RPBE on r2SCAN geometries predicts that a recoiling O atom in InGaZnO4 (layered, Ga/Zn-ordered structure, axes b < a < c, bonded to 1 Ga and 3 In, 182-atom cell at 0 K, kicked along [-0.05 1 0.05], 39° from pointing at a bonded neighbour, on a line that passes 0.5 Å from the O atom 3.3 Å ahead, one trajectory after a recoil of 15.7 eV) (remark: not checked against measurements; may depend on the k-points and the cell's size) has an excess energy of the relaxed damaged cell over the undamaged cell of 5.72 eV. HSE06 on r2SCAN geometries predicts that a recoiling S atom in MoS2 (2H polytype, bonded to 3 Mo, 150-atom cell at 0 K, at r2SCAN+rVV10's lattice, kicked along [-1 0.24 0.76 0.03], 38° from pointing at a bonded neighbour, on a line that passes 0.9 Å from the S atom 3.0 Å ahead, one trajectory after a recoil of 18.8 eV) (remark: not checked against measurements) has an excess energy of the relaxed damaged cell over the undamaged cell of 6.06 eV. RPBE on r2SCAN geometries predicts that the W primary knock-on atom (PKA) in WSe₂ (2H polytype, 6-fold Se-coordinated, 150-atom supercell at 0 K, r2SCAN+rVV10 lattice constants, recoil along [1 -0.71 -0.29 -0.73], 24° from the nearest bond direction, impact parameter 1.0 Å to the Se atom 2.3 Å ahead, single trajectory at a 27.1 eV recoil) (remark: not checked against measurements) has an excess energy of the relaxed damaged cell over the undamaged cell of 8.24 eV. r2SCAN molecular dynamics predicts that a recoiling Ga atom in GaN (space group P63mc) (wurtzite structure, bonded to 4 N, 192-atom cell at 0 K, kicked about 3° off [000-1], 69° from pointing at a bonded neighbour, on a line that passes 0.2 Å from the N atom 3.2 Å ahead) (remark: not checked against measurements) has a stored defect energy after relaxation (51.4 eV PKA) of 6.51 eV. HSE06 on r2SCAN geometries predicts that the B primary knock-on atom (PKA) in BN (hexagonal BN structure, atom with 3 N neighbours, 192 atoms at 0 K, lattice from r2SCAN+rVV10, recoil direction [-1 0.31 0.69 0.57] (47° from a bond), passing 0.8 Å from the N atom 4.0 Å along the path, one run with a 42.8 eV recoil) (remark: not checked against measurements; run without spin, though a magnetic state lies lower) has an excess energy of the relaxed damaged cell over the undamaged cell of 19.01 eV. r2SCAN molecular dynamics predicts that a recoiling Al atom in AlF3 (α-AlF3 structure, bonded to 6 F, 176-atom cell at 0 K, kicked along [1 -0.81 -0.19 0.09], 38° from pointing at a bonded neighbour, on a line that passes 1.0 Å from the F atom 3.4 Å ahead) (remark: not checked against measurements) has a stored defect energy after relaxation (42.8 eV PKA) of 5.42 eV. r2SCAN gives the Sb primary knock-on atom (PKA) in Sb₂Te₃ (tetradymite structure, 6-fold coordinated by Te, 140-atom supercell at 0 K, r2SCAN+rVV10 lattice constants, recoil ~3° from [112̄0] and 43° from a bond direction, impact parameter 0.2 Å with the Sb atom 4.3 Å ahead, single trajectory at 7.57 eV recoil energy) (remark: not checked against measurements) an excess energy of the relaxed damaged cell over the undamaged cell of 2.30 eV.